Within mTASK, trigonal Ca2 H1 N1 [P3̄m1] is found to have a computed band gap of 4.15 eV. Within optB86b-vdW, AlB2-type ZrB₂ ([0001], [11̄00] shear strain component = +1.5%) is found to have a D(E) averaged from about 0.2 eV below to about 0.2 eV above EF of 0.110 states/eV per atom, a total energy per atom referenced to zero strain of 1.811 meV/atom and a τ of 3.800 GPa. monoclinic Ag2 B2 S2 Se1 Te1 [C2] was studied in HSE06 hybrid DFT, where its density equals 5.698 g/cc, its nearest-neighbor distance averaged over all atoms equals 2.151 Å, its cell parameter a equals 10.33 Å, its b equals 5.489 Å, its lattice parameter c equals 6.102 Å and its β (conventional cell) equals 121.1 degrees. Within rigid-ion Morse (force field), monoclinic Ca2 O8 Sn3 [C2/m] (uniaxial ε_[010] = +2%, ε⊥ = 0) is found to have a total energy per atom referenced to zero strain of 3.971 meV/atom and a uniaxial tensile stress (negative in compression) of 4.501 GPa. Within PET-OMAD-S (machine-learned potential), orthorhombic Ca2 Pt1 Zn1 [Amm2] is found to have a G_VRH of 22.47 GPa, a modulus of elasticity (Hill average) of 58.38 GPa, a νH of 0.299, a vL (polycrystal) of 3.613 km s⁻¹, a polycrystalline transverse sound velocity of 1.935 km s⁻¹ and a ΘD (elastic) of 224.4 K. hexagonal Li1 P1 Sr1 [P6̄m2] ((112̄0) in-plane biaxial strain of -1.2%) was studied in SG4, where its softest optical mode frequency at q = 0 (negative if unstable) equals 139.1 cm-1. Within HSE06+BSE, monoclinic Br4 In1 Na2 Tl1 [P2/m] (under uniaxial strain of +1.5% in the [100] direction) is found to have a 589 nm refractive index with excitonic contributions included of 2.304. Ir2CoNi [I-4m2] was studied in BEEF-vdW, where its D(E) averaged from about 0.2 eV below to about 0.2 eV above EF equals 1.358 states/eV per atom and its mean magnitude of the group velocity on the Fermi surface equals 3.004 10⁵ m/s. trigonal Ba1 Mg2 S3 [P3̄m1] was studied in DFT (PBEsol), where its V/N equals 21.7 A^3/atom. rhombohedral Ge3 N8 Si3 [R3̄m] was studied in HSE06 hybrid DFT (remark: without LO-TO splitting), where its maximum zone-center phonon frequency (no LO-TO splitting) equals 949 cm-1. Within DFT (PBEsol), rhombohedral Hg1 Mg1 S2 [R3̄m] (+1% equibiaxial strain in (0001), other strain components zero) is found to have a static εr of 8.7. tetragonal Cs1 Na2 O4 Sb1 [I4̄2m] was studied in r2SCAN+D3(BJ), where its effective mass of electrons equals 0.46 m_0. Y2In2Se5S [Cm] was studied in HSE06+D3(BJ), where its computed band gap equals 1.38 eV. monoclinic Mg1 Pb1 S4 Sn1 Zn1 [P2/m] was studied in DFT (PBEsol), where its V/N equals 20.6 A^3/atom. Within r2SCAN meta-GGA, tetragonal Ba2 Cl1 Ga1 O3 [P4/nmm] is found to have a density of 5.717 g/cc, a nearest-neighbor distance averaged over all atoms of 2.334 Å, a cell parameter a of 4.021 Å, a lattice parameter c of 15.37 Å and a mean distance d_avg of the 5 nearest atoms from the Ga site of 2.008 Å. trigonal Al3 In1 N6 Sc2 [P3̄m1] ((0001) in-plane biaxial strain of +0.8%) was studied in r2SCAN meta-GGA, where its cell parameter a equals 3.076 Å, its lattice parameter c equals 14.91 Å, its density equals 5.026 g/cc, its nearest-neighbor distance averaged over all atoms equals 2.133 Å, its min. Sc–1NN distance equals 2.216 Å and its maximum distance from Sc to its first-shell neighbors equals 2.217 Å.